| compound | system | method | remark | infrared intensity per cell for polarization perpendicular to the surface [km/mol] |
|---|---|---|---|---|
| amorphous SiO2 with 4.1 OH/nm² | band of the Si-O stretch of O bonded to Hf and Si (mixed with the motion of the slab's own bonds; one mode per cell) at the reacting site before the step O-H* + O-HfCl3* → (O)2HfCl2* + HCl (earlier: HfCl4 binds at O-H and loses Cl as HCl), 1.5 nm² per periodic cell | r2SCAN+rVV10 | not checked against measurements; one small patch, and a learned potential made the glass | 330 |
| Si(100)-(2×1), with one OH and one H on each dimer, and every OH on the same side of the row | band of the symmetric Mo-O stretch of O bonded to Mo (one mode per cell) at the reacting site after the step O-H* + MoO2Cl2 → O-MoO2Cl* + HCl, 1.2 nm² cell | r2SCAN+rVV10 | not checked against measurements; this method's intensities are noisy on Si and Ge, and weak ones by twofold or more; the product may have lower forms | 3.6 |
| β-Si3N4(0001) surface terminated with 6.0 NH2 and 6.0 NH per nm² | band of the twist of NH2 bonded to Hf and Si (mixed with the wag of NH2 bonded to Hf and Si; 2 modes per cell) at the reacting site before the step N-HfCl3* + NH3 → N-HfCl2(NH2)* + HCl (earlier: HfCl4 binds at N-H and loses Cl as HCl), 1.5 nm² per periodic cell | r2SCAN+rVV10 | not checked against measurements | 15 |